At the HSE level, interstitial F in monoclinic HfO2 (P21/c) (net spin 2 μB at charge +1 and 1 μB at charge 0, in a metastable form at charge +1) (remark: the same atoms are lower as another defect; the host also self-traps holes; from an extrapolated curve; such barriers missed their lab check, and real ones can be far lower) shows a classical thermal barrier for hole capture from the 1D configuration-coordinate model, starting charge state 0 of 0.12 eV and a Marcus barrier for valence-band hole capture by the 0 charge state of 0.14 eV.

According to r²SCAN, the Tc interstitial (Tc_{i}) in diamond cubic Si (N↑ − N↓ equivalent to 0 μB at q = +1 and 1 μB at q = 0) (remark: from an extrapolated curve; such barriers missed their lab check, and real ones can be far lower) has a classical electron capture barrier at charge +1 from the configuration coordinate diagram of 2.49 eV.

At the r²SCAN level, Ir on Si's site in alpha-quartz SiO2 (P3221) (net spin 1 μB at charge +2 and 0 μB at charge +1) (remark: one charge would lose its carrier to a band; such barriers missed their lab check, and real ones can be far lower) shows a classical thermal barrier for hole capture from the 1D configuration-coordinate model, starting charge state +1 of 0.44 eV.

At the DD-r²SCAN level, an O vacancy (V_{O}) in InGaZnO4 (P2/m, No. 10) (cation-ordered model, O sublattice site surrounded by 1 Ga + 3 In at 2.15 Å on average, spin moment 0 μB at charge +2 and 1 μB at charge +1, higher-energy local minimum at charge +1) (remark: one charge is never the lowest (negative U); from an extrapolated curve; such barriers missed their lab check, and real ones can be far lower) shows a classical electron capture barrier at charge +2 from the configuration coordinate diagram of 0.02 eV, an activation barrier for capture of an electron at charge +2, Marcus model of 0.02 eV and a Marcus barrier for valence-band hole capture by the +1 charge state of 1.54 eV.

According to DD-r²SCAN, N on Si's site in β-Si3N4 (P63/m) (net spin 0 μB at charge -3 and 1 μB at charge -4, in a metastable form at charge -3) (remark: a lower electronic state was found; one charge is never the lowest (negative U); the same atoms are lower as another defect; an unsure charge correction; one vibration describes it poorly; such barriers missed their lab check, and real ones can be far lower) has a classical electron capture barrier at charge -3 from the configuration coordinate diagram of 0.22 eV.

According to DD-r²SCAN, the O interstitial (O_{i}) in wurtzite GaN (P6_3mc, No. 186) (total magnetic moment 1 μB for q = -1 and 0 μB for q = -2, metastable configuration at q = -2) (remark: one charge is never the lowest (negative U); from an extrapolated curve; such barriers missed their lab check, and real ones can be far lower) has a classical thermal barrier for hole capture from the 1D configuration-coordinate model, starting charge state -2 of 1.34 eV.

According to DD-r²SCAN, a Zr vacancy (V_{Zr}) in ordered Hf0.5Zr0.5O2 (Pc, No. 7) (total magnetic moment 1 μB for q = -3 and 0 μB for q = -4, metastable configuration at q = -4) (remark: one charge is never the lowest (negative U); such barriers missed their lab check, and real ones can be far lower) has a classical electron capture barrier at charge -3 from the configuration coordinate diagram of 0.94 eV and an activation barrier for capture of an electron at charge -3, Marcus model of 0.91 eV.

At the HSE level, a native C interstitial (C_{i}) in 4H-SiC (total magnetic moment 2 μB for q = 0 and 1 μB for q = -1, metastable configuration at q = 0) (remark: such barriers missed their lab check, and real ones can be far lower) shows a classical electron capture barrier at charge 0 from the configuration coordinate diagram of 0.01 eV, an activation barrier for capture of an electron at charge 0, Marcus model of 0.02 eV and a Marcus barrier for valence-band hole capture by the -1 charge state of 0.61 eV.

At the HISS level, a Ga vacancy (V_{Ga}) in monoclinic Ga2O3 (gallium site having 4 oxygen neighbours, mean distance 1.84 Å, excess of spin-up over spin-down worth 2 μB at charge +1 and 1 μB at charge 0) (remark: the same atoms are lower as another defect; one charge is never the lowest (negative U); from an extrapolated curve; such barriers missed their lab check, and real ones can be far lower) shows a classical electron capture barrier at charge +1 from the configuration coordinate diagram of 0.50 eV.

According to HSE, interstitial F in monoclinic ZrO2 (P21/c) (net spin 1 μB at charge 0 and 0 μB at charge -1, in a metastable form at charge 0) (remark: such barriers missed their lab check, and real ones can be far lower) has a classical electron capture barrier at charge 0 from the configuration coordinate diagram of 0.89 eV.

According to DD-r²SCAN, a substitutional Rh atom (Rh_{Ge}) in diamond-cubic Ge (Fd-3m, No. 227) (N↑ − N↓ equivalent to 1 μB at q = 0 and 0 μB at q = -1) (remark: the carrier changes its orbital on the way; from an extrapolated curve; such barriers missed their lab check, and real ones can be far lower) has a classical electron capture barrier at charge 0 from the configuration coordinate diagram of 0.00 eV and a classical thermal barrier for hole capture from the 1D configuration-coordinate model, starting charge state -1 of 0.17 eV.